1. cubic KFeC₃N₃(1 1 0) in Fm3̄m, NM calculation: r²SCAN+rVV10 E_vac − E_VBM 5.6 eV
2. zincblende beryllium selenide(1 1 0): r²SCAN+rVV10 E_vac − E_VBM 6.2 eV
3. double perovskite cesium sodium bismuth chloride(1 1 0): vdW-DF3-opt2 E_vac − E_VBM 6.6 eV
4. hexagonal ReSiB₂P₃(112̄0) in P6₃mc: DFT (r2SCAN) E_vac − E_VBM 5.0 eV